Measurements on Sr2LaSbO6 (cubic, Fm-3m) find a density of 5.91 g/cm³. When Sr2LaSbO6 [P21/c] is calculated with r²SCAN, the shear modulus is 58.5 GPa, the Young modulus is 153 GPa, the Poisson coefficient is 0.30, the ρ is 5.85 g cm⁻³, the incompressibility K is 130 GPa and the Ranganathan–Ostoja-Starzewski anisotropy index is 0.37.
We ran r²SCAN on ordered Hf0.5Ti0.5Mn [P4/mmm] and found that its mean Bader charge on hafnium atoms is 0.90 e, its mean Bader charge on titanium atoms is 1.00 e and its mean Bader charge on manganese atoms is -0.95 e.
We ran r²SCAN on Na3PS4 [I-43m] and found that its average volume of sodium atoms by Bader partitioning is 9.9 Å^3, its average volume of phosphorus atoms by Bader partitioning is 10.4 Å^3 and its average volume of sulfur atoms by Bader partitioning is 32.4 Å^3.
We ran r2SCAN+rVV10 on K2TcCl6 [Fm-3m] and found that its mean Bader charge on potassium atoms is 0.89 e, its mean Bader charge on technetium atoms is 1.72 e and its mean Bader charge on chlorine atoms is -0.58 e.
When Ca3Ga2Si2 [C2/m] is calculated with r²SCAN, the electric field gradient Vzz at Ga is -2.29 ×10²¹ V/m², the EFG asymmetry parameter η at the Ga site is 0.43, the magnitude of CQ(Ga) is 9.46 MHz, the Ga NQR frequency ν_NQR (highest line) is 4.87 MHz, the electric field gradient Vzz at Si is 2.86 ×10²¹ V/m² and the EFG asymmetry parameter η at the Si site is 0.03.
We ran r2SCAN+rVV10 on Cs2KAmCl6 [Fm-3m] and found that its average volume of cesium atoms by Bader partitioning is 43.5 Å^3, its average volume of potassium atoms by Bader partitioning is 18.7 Å^3, its average volume of americium atoms by Bader partitioning is 19.1 Å^3 and its average volume of chlorine atoms by Bader partitioning is 37.2 Å^3.
We ran r²SCAN on Sc3ZnC2 [P63/mmc] and found that its orbital-resolved DOS at EF for Sc 3d (eV⁻¹ per Sc atom) is 0.62, its orbital-resolved DOS at EF for Zn 3d (eV⁻¹ per Zn atom) is 0.006 and its orbital-resolved DOS at EF for C 2p (eV⁻¹ per C atom) is 0.14.
We ran r2SCAN+rVV10 on TlSrPuCl6 [P-31c] and found that its magnetic moment per atom is 0.6 μB/atom.
We ran r²SCAN on Sc4MgRu [P4/mmm] and found that its ρλ product along the least favorable axis is 208 ×10⁻¹⁶ Ω m².
When Ti6NiSb2 [P-62m] is calculated with r²SCAN, the magnetic moment per atom is 0.0 μB/atom.
When YCrGeO5 [Pbam] is calculated with r2SCAN+U, the closest Ge–O contact distance is 1.75 angstrom, the closest Cr–O contact distance is 1.96 angstrom and the closest Y–O contact distance is 2.28 angstrom.
When the 193Ir Mössbauer parameters of YRuIrGa2 [I-4m2] is calculated with r²SCAN, the δ(Ir) relative to metallic Ir is -0.14 mm/s.